Calculated properties

r2SCAN + Kubo-Greenwood on PBEsol geometries gives anti-site disordering in titanium monosilicide in Pnma, orthorhombic (S = 0.75 on a scale from 0 (random) to 1 (ordered), ferromagnetic start, static atoms, directional average, majority and minority spin currents in parallel) (remark: not checked against measurements; spin mixing could raise it; may be somewhat high, as the method gives the perfect crystal a resistivity too; the host has few or slow carriers, so it may be off severalfold; the lattice partly rebuilt itself on relaxing; a cell changed shape, which a film might not allow; this functional tends to overestimate metals' moments; relaxed without spin) a residual resistivity ρ_0 of 192 μΩ cm.